Al(CH₃)₃* dissociation to Al(CH₃)₂* + CH₃* on Rh(111) with 1.3 acac/nm² preadsorbed, 1.57 nm² cell, acac: acetylacetonate | r2SCAN+rVV10//rev-vdW-DF2 (remark: the same calculation in rev-vdW-DF2 missed its lab check on clean surfaces' barriers; the slab's lower magnetic state isn't used; the top lies below the separated reactants or products) | activation barrier from the adsorbed reactant: -0.01 eV | energy of the transition state relative to the gas-phase reactant: -2.58 eV
the reaction Mo((CH3)3CN)2Cl2* → Mo(CH3C(CH2)(CH3)N)((CH3)3CN)Cl2* + H* on Mo(110) precovered with 11.4 Si per nm², 1.75 nm² cell | r2SCAN+rVV10//rev-vdW-DF2 (remark: the same calculation in rev-vdW-DF2 missed its lab check on clean surfaces' barriers; the surface itself rearranges; an adsorbed state may be short-lived) | activation barrier from the adsorbed reactant: 1.76 eV
the reaction Ir(cyclo[C(CH2)CHCHCHCH])(cod)* → Ir(cod)* + cyclo[C(CH2)CHCHCHCH]* on Ir(100), cod: 1,5-cyclooctadiene | RPBE//rev-vdW-DF2 (remark: an adsorbate's ring lies on the surface, and has nearly left its metal) | activation barrier from the adsorbed reactant: 0.15 eV
reaction CoH(PF₃)₄* → CoH(PF₃)₃* + PF₃* on Si-terminated CoSi₂(111) precovered with 4.0 CH₃ per nm², in-plane cell area 1.49 nm² | rev-vdW-DF2 (remark: this method missed its lab check on clean surfaces' barriers; the barrier may be too high, as the path starts above the reactants' lowest state; the layer rearranges into a higher form than its reference, and a lower one may exist) | activation barrier from the adsorbed reactant: 1.88 eV | energy of the transition state relative to the gas-phase reactant: 1.40 eV | energy of the transition state less that on the clean surface, both relative to the gas: 0.31 eV
elementary step MoCl₅* → MoCl₄* + Cl* on the Cl-precovered (7.4 per nm²) Si-terminated Mo₃Si(110) surface, in-plane cell area 1.35 nm² | r2SCAN+rVV10//rev-vdW-DF2 (remark: the same calculation in rev-vdW-DF2 missed its lab check on clean surfaces' barriers; the layer rearranges into a higher form than its reference, and a lower one may exist) | activation barrier from the adsorbed reactant: 1.17 eV | energy of the transition state relative to the gas-phase reactant: -0.06 eV
decomposition of surface-bound AlH(CH₃)₂ to surface-bound AlH(CH₃) and CH₃ on aluminum-terminated Ni₂Al₃(10-11) | RPBE//rev-vdW-DF2 | activation barrier from the adsorbed reactant: 0.31 eV | energy of the transition state relative to the gas-phase reactant: -1.02 eV
reaction Ru(acac)2(CO)₂* → Ru(CH₃C(O)CHC(CH₂)O)(acac)(CO)₂* + H* on Ru(0001) precovered with 5.7 CO per nm², 1.59 nm² cell, acac: acetylacetonate | rev-vdW-DF2 (remark: this method missed its lab check on clean surfaces' barriers) | activation barrier from the adsorbed reactant: 0.01 eV | energy of the transition state less that on the clean surface, both relative to the gas: -0.10 eV
splitting of chemisorbed CH₃N(CH₃)CH₂C(CH₃)O into adsorbed CH₃CCH₂N(CH₃)CH₃ and an oxygen adatom on Al-terminated NiAl(100) | optB88-vdW//rev-vdW-DF2 (remark: the same calculation in rev-vdW-DF2 missed its lab check) | activation barrier from the adsorbed reactant: 0.69 eV | energy of the transition state relative to the gas-phase reactant: -2.82 eV
reaction Hf(CpH)(NH2)Cl2* → Hf(CpH)(NH2)Cl* + Cl* on Hf/N-terminated HfN(100) | rev-vdW-DF2 (remark: this method missed its lab check) | activation barrier from the adsorbed reactant: 0.31 eV
reaction AlH2(acac)* → AlH(acac)* + H* on Al/Cu-terminated θ-CuAl2(101), acac: acetylacetonate | r2SCAN+rVV10//rev-vdW-DF2 (remark: the same calculation in rev-vdW-DF2 missed its lab check; the surface itself rearranges) | activation barrier from the adsorbed reactant: 0.11 eV | energy of the transition state relative to the gas-phase reactant: -1.75 eV
elementary step cyclo[CH₂CH₂CH₂CHCH]* → cyclo[CH₂CH₂CHCHCH]* + H* on ZrSi₂(021) with Si termination (lattice setting c < a < b) | r2SCAN+rVV10//rev-vdW-DF2 (remark: the same calculation in rev-vdW-DF2 missed its lab check) | activation barrier from the adsorbed reactant: 1.21 eV | energy of the transition state relative to the gas-phase reactant: -0.29 eV
elementary step CH₃CH₂CH₂CH* → CH₃CH₂CH₂C* + H* on Si-terminated MoSi₂(10-11) (hexagonal phase) | r2SCAN+rVV10//rev-vdW-DF2 (remark: the same calculation in rev-vdW-DF2 missed its lab check) | activation barrier from the adsorbed reactant: 0.90 eV
reaction SiH2Cl2* → SiHCl2* + H* on Si-terminated PtSi(011) (axes b < a < c) precovered with 4.4 PF3 per nm², in-plane cell area 1.58 nm² | optB88-vdW//rev-vdW-DF2 (remark: the same calculation in rev-vdW-DF2 missed its lab check on clean surfaces' barriers; the layer has a lower arrangement that the search missed; the barrier may be too high, as the path starts above the reactants' lowest state; the layer rearranges into a higher form than its reference, and a lower one may exist; the search may have missed a lower arrangement of the layer) | activation barrier from the adsorbed reactant: 0.91 eV | energy of the transition state relative to the gas-phase reactant: 0.54 eV | energy of the transition state less that on the clean surface, both relative to the gas: 0.61 eV
reaction Al(EtCp)(CH3)2* → Al(EtCp)(CH3)* + CH3* on Al/Ru-terminated RuAl(110) | RPBE//rev-vdW-DF2 (remark: an adsorbate's ring lies on the surface, and has nearly left its metal; the top lies below the separated reactants or products) | activation barrier from the adsorbed reactant: -0.11 eV
the reaction AlH(CH3)2* → Al(CH3)2* + H* on Al-terminated Al3Ti(110) precovered with 17.1 Al per nm², 1.4 nm² cell | RPBE//rev-vdW-DF2 | activation barrier from the adsorbed reactant: 0.53 eV | reverse activation barrier from the separately adsorbed products: 0.24 eV | energy of the transition state relative to the gas-phase reactant: -0.11 eV | energy of the transition state less that on the clean surface, both relative to the gas: 0.31 eV
elementary step CH₃CHOH* + * → CH₂CHOH* + H* on Pt(111) | RPBE//rev-vdW-DF2 | activation barrier from the adsorbed reactant: 0.95 eV